Simulation summary

At the DFT-r2SCAN level, RuSi (ruthenium silicide) [Pm-3m, No. 221] (under a constant hydrostatic pressure of 8 GPa, in tension along [111], other stresses relaxed, stress and strain counted from the hydrostatic state) shows a transverse strain ε⊥ orthogonal to [1-10] and the load under an applied tensile strain of 1% of -0.4 %, a transverse strain ε⊥ orthogonal to [1-10] and the load under an applied tensile strain of 2.5% of -0.8 %, a transverse strain ε⊥ orthogonal to [1-10] and the load under an applied tensile strain of 5% of -1.6 % and a transverse strain ε⊥ orthogonal to [1-10] and the load under an applied tensile strain of 7.5% of -2.2 %.

According to DFT-PBEsol, the isolated Mn adatom on Zn(0001) at an A step (square microfacet) (remark: the same calculation in r2SCAN+rVV10 missed its lab check on barriers; the adatom is metastable, as it's lower once it enters or rearranges the surface) has a hopping activation energy on the upper side of the step, on the terrace of 0.164 eV, a diffusion barrier for hopping along the lower step edge of 0.103 eV, a hopping barrier for interlayer transport down the step, measured from the upper-edge site of 0.338 eV, an excess energy of the hop-down transition state over the terrace-hop transition state of 0.174 eV, an activation energy for step descent via the exchange mechanism, starting at the upper edge of 0.164 eV and an additional step-edge barrier for exchange descent, taken as descent saddle energy minus terrace saddle energy of 0.000 eV.

According to DFT-r2SCAN, Ar at the bcc Mo Σ11 (332)[1-10] symmetric tilt boundary (most stable site, one solute atom per 0.93 nm²) has a minimum Ar-Mo distance from the solute of 2.57 Å, a QTAIM charge of the Ar solute of -0.23 e and a site volume of the Ar solute from Voronoi tessellation of 19.0 Å³.

At the DFT-HSE06 level, a pair made of scandium substituting for gallium and arsenic substituting for nitrogen in wurtzite GaN (charge +2, spin 1, about Cs symmetry, nucleus: As with 3 Ga at 2.39 to 2.41 Å and 1 Sc at 2.52 Å, part of the defect and with the most spin) shows an arsenic-75 quadrupolar coupling constant CQ of -277 MHz, a quadrupolar asymmetry parameter ηQ of 0.02, a N↑ − N↓ in the atom's Voronoi cell of 0.820 electrons, a PAW-sphere s spin population of the atom of 0.005 electrons, a spin-up minus spin-down p occupation in the atom's PAW sphere of 0.499 electrons and a d-projected spin magnetization within the atom's PAW sphere of 0.004 electrons.

According to HSE06 ΔSCF on r²SCAN+rVV10 geometries, a Si atom (in C3H9Si; bonded to 3 C, and to O of the surface) of reacted SiMe3F (split into C3H9Si (on O) and F (on Zr)) on bare monoclinic ZrO2(-111) (coverage 0.75 per nm²) (remark: not checked against measurements; other products may be lower) has a core-level Si 2p3/2 binding-energy shift (relative to Si bonded to F and 3 C in gaseous SiMe3F) of -1.10 eV.

At the r²SCAN molecular dynamics level, the recoil ejection of SiF from the surface of initially bare β-Si3N4(10-10), then modified (added HF: 0.8 per nm²) (kick along the outward normal to the group SiF as a whole, which has 3 Si-N bonds to the surface and whose Si lies 1.58 Å below the highest atom, 1.32 nm² cell at 0 K, one trajectory after a recoil of 15.37 eV) shows a potential energy gained by the system at time 6.87 fs of 2.39 eV, a potential energy gained by the system at time 14.23 fs of 6.38 eV, a potential energy gained by the system at time 24.31 fs of 9.15 eV, a potential energy gained by the system at time 37.81 fs of 10.60 eV, a potential energy gained by the system at time 52.81 fs of 10.88 eV and a potential energy gained by the system at time 72.31 fs of 11.56 eV.

At the r²SCAN with a full core hole level, an O atom (neighbours Ga at 1.80 Å (which has 4 O), Ga at 1.86 Å (4 O), Zn at 2.05 Å (5 O); 3.01 Å from the defect) at an O vacancy (charge 0; the missing O was bonded to 1 In and 2 Ga; nearest metals Ga at 1.8 Å, In at 1.8 Å, Ga at 2.8 Å, Ga at 3.3 Å and Zn at 3.3 Å) in non-crystalline In–Ga–Zn oxide with [In]:[Ga]:[Zn] = 1:3:2 (remark: such values missed their lab check; a learned potential made the glass) shows an O K-edge XAS onset shift vs. the same atom in the defect-free structure of -0.49 eV and an O K-edge XAS spectral centroid relative to that of the same atom in the absence of the defect of 0.51 eV.

According to RPBE//r²SCAN+rVV10, the reaction O-H* + VCl4 → O-VCl3* + HCl (first ligand exchange) on hydroxylated m-HfO2(-111), OH_t = 2.3 nm⁻² and OH_br = 2.3 nm⁻² (t = terminal, br = bridging) (1.31 nm² cell) (remark: r2SCAN+rVV10 missed its lab check on barriers; a higher saddle may lie on the way; a lower path may exist; no saddle was found; other bonds change too) has an activation energy relative to the initial point of the path of 0.56 eV.

At the DFT-r2SCAN level, a pair made of the carbon self-interstitial and vanadium substituting for silicon in 4H-SiC (in its lowest form at each charge) (remark: not checked against measurements) shows a P_min (q = 0), lowest principal value of the elastic dipole tensor Pij (P > 0 for expansion) of 8.3 eV, a second-largest principal component of the elastic dipole tensor for charge state 0 (positive if the defect expands the lattice) of 16.0 eV and a P1 in the 0 charge state (elastic dipole principal values ordered P1 ≥ P2 ≥ P3, positive for dilatation of the crystal) of 35.3 eV.

At the DFT (LDA) level, wurtzite AlN with Ca on 16.7% of the cation sites and Hf on 16.7% of the cation sites ((0001) film at -1% biaxial strain, one quasi-random Al32Ca8Hf8N48 cell, lowest unconstrained path found for polarization reversal in 48 formula units) (remark: not checked against measurements) shows an energy barrier to polarisation reversal, ΔEb of 44.1 meV per formula unit.

At the r²SCAN+rVV10//rev-vdW-DF2 level, the surface reaction CH3C(CH)NH2* → CH2C(CH)NH2* + H* over θ-CuAl2(101) (Al/Cu termination) (remark: not checked against measurements; the surface itself rearranges) shows a reaction energy E_rxn, non-interacting separate adsorbates of 0.35 eV.

At the DFT-r2SCAN level, the 180° domain wall on (11-20) in R3c LiNbO3 (the Y wall, at -1% biaxial strain across the polar axis) (remark: not checked against measurements) shows a domain wall energy density of 180.2 mJ/m², an activation energy per unit area for moving the entire domain wall one step of 43.1 mJ/m² and a polarisation difference between the two domains separated by the wall of 170.5 μC cm⁻².